Calculated properties

compound & symmetry & system & theory & calculated band gap [eV] \\
\hline
Al1 Cr2 O6 Y1 & #146 & - & HSEsol & 4.15 \\
LaCuAl & P-6m2 & on the lattice of LaPdAl & HSE06 & 0.00 \\